First-principles data

- TiC (titanium carbide) (space group Fm-3m, #225), randomly distributed substitutional H on C sites, 2.9 defects per 100 lattice sites, i.e. 6% of the C sublattice, static lattice, directionally averaged: LDA + Kubo-Greenwood on PBEsol geometries (remark: not checked against measurements) residual electrical resistivity 165 μΩ-cm, residual electrical resistivity normalized by defect concentration 57 μΩ cm per % of sites
- amorphous oxide of In and Zn in the atomic ratio 1:3, O atom (of a hydroxyl; neighbours Zn at 1.97 Å (which has 4 O), Zn at 2.07 Å (4 O), Zn at 2.15 Å (4 O); H at 1.006 Å; 1.01 Å from the defect) at interstitial H (charge +1; as a hydroxyl; nearest metals Zn at 2.4 Å, Zn at 2.5 Å, Zn at 2.6 Å, In at 2.7 Å and Zn at 2.8 Å): LAK with a full core hole on r2SCAN geometries (remark: such values missed their lab check; a learned potential made the glass; includes a lasting rearrangement of the glass) oxygen K-edge absorption threshold shift ΔE relative to the same atom in the absence of the defect 1.93 eV, O K-edge absorption centroid shift relative to the same atom without the defect 0.85 eV